{"compound": "INU", "system": "isolated sheet", "method": "r²SCAN", "maximum local spin moment [Bohr magnetons]": 1.627}
{"compound": "Ba3Fe3Si2TaO14", "space_group": "P321", "method": "r²SCAN+rVV10", "remark": "not the ground state", "maximum local spin moment [Bohr magnetons]": 3.871}